| compound | case | functional | result |
|---|---|---|---|
| W(110) (clean surface) | (diisopropylamino)silane adsorbed on a full inhibitor layer of butanethiol (bound by BuSH → C4H9* + S* + ½ H2; 2.7 per nm²), less one molecule per cell,, in-plane cell area 1.48 nm² | r²SCAN+rVV10 | minimum Si(molecule)–W(surface) distance 2.54 angstrom; vertical distance of the precursor's Si above the undisturbed layer's highest heavy atom -2.5 angstrom; net molecular charge in the adsorbed state (Bader partitioning) -0.68 e |
| free pair of neutral beryllium and tellurium atoms | unrestricted formalism, lowest electronic state obtained | scalar-relativistic r²SCAN | net number of unpaired electrons at 0.9 Å 0.00; net number of unpaired electrons at 1 Å 0.00; net number of unpaired electrons at 1.1 Å 0.00; net number of unpaired electrons at 1.2 Å 0.00; net number of unpaired electrons at 1.3 Å 0.00; net number of unpaired electrons at 1.4 Å 0.00 |